DFT results

At the r2SCAN+rVV10 on r2SCAN geometries level, cleavage along the (100) plane of cubic lithium fluoride in Fm-3m, #225 (cut between atomic planes 1.99 Å apart, with Li and F outermost on both sides) (remark: not checked against measurements; may be a few % off, from the grid) shows a rigid-block cohesive strength estimated at the separation of maximum traction in r2SCAN of 9.86 GPa.